Computed values

When Ti0.38Ge0.33Ta0.29Ox glass is calculated with r2SCAN+rVV10 (remark: a learned potential made the glass; this method failed its lab check; its conductivities tend to be low), the kAF (T = 100 K) is 0.383 W/m·K, the kAF (T = 150 K) is 0.514 W/m·K, the kAF (T = 200 K) is 0.606 W/m·K, the kAF (T = 250 K) is 0.673 W/m·K, the kAF (T = 400 K) is 0.790 W/m·K and the kAF (T = 500 K) is 0.831 W/m·K.

We ran r2SCAN+rVV10 on AlLaOx glass (Al:La = 75:25) (remark: a learned potential made the glass; this method failed its lab check; its conductivities tend to be low) and found that its kAF (T = 100 K) is 0.426 W/m·K, its kAF (T = 150 K) is 0.636 W/m·K, its kAF (T = 200 K) is 0.794 W/m·K, its kAF (T = 250 K) is 0.909 W/m·K, its kAF (T = 400 K) is 1.10 W/m·K and its kAF (T = 500 K) is 1.16 W/m·K.

When amorphous Si75Zr25 oxynitride with 62% N is calculated with r2SCAN+rVV10 (remark: a learned potential made the glass; this method failed its lab check; its conductivities tend to be low), the kAF (T = 600 K) is 1.21 W/m·K.

When Y0.41Zr0.38Hf0.21Ox glass is calculated with r2SCAN+rVV10 (remark: a learned potential made the glass; this method failed its lab check; its conductivities tend to be low), the kAF (T = 100 K) is 0.459 W/m·K, the kAF (T = 150 K) is 0.640 W/m·K, the kAF (T = 200 K) is 0.768 W/m·K, the kAF (T = 250 K) is 0.855 W/m·K, the kAF (T = 400 K) is 0.988 W/m·K and the kAF (T = 500 K) is 1.03 W/m·K.

When amorphous Si94Zn6 oxide is calculated with r2SCAN+rVV10 (remark: a learned potential made the glass; the cells have voids; this method failed its lab check; its conductivities tend to be low), the kAF (T = 100 K) is 0.442 W/m·K, the kAF (T = 150 K) is 0.613 W/m·K, the kAF (T = 200 K) is 0.734 W/m·K, the kAF (T = 250 K) is 0.822 W/m·K, the kAF (T = 400 K) is 0.982 W/m·K and the kAF (T = 500 K) is 1.04 W/m·K.

We ran r2SCAN+rVV10 on Se0.42Ge0.3Te0.18P0.1 glass (remark: a learned potential made the glass; this method failed its lab check; its conductivities tend to be low) and found that its kAF (T = 600 K) is 0.150 W/m·K.

We ran r2SCAN+rVV10 on Si0.53Mg0.31Sr0.16Ox glass (remark: a learned potential made the glass; this method failed its lab check; its conductivities tend to be low) and found that its kAF (T = 600 K) is 0.980 W/m·K.

When amorphous In60Ga35Sn5 oxide is calculated with r2SCAN+rVV10 (remark: a learned potential made the glass; this method failed its lab check; its conductivities tend to be low), the kAF (T = 100 K) is 0.440 W/m·K, the kAF (T = 150 K) is 0.582 W/m·K, the kAF (T = 200 K) is 0.681 W/m·K, the kAF (T = 250 K) is 0.748 W/m·K, the kAF (T = 400 K) is 0.852 W/m·K and the kAF (T = 500 K) is 0.883 W/m·K.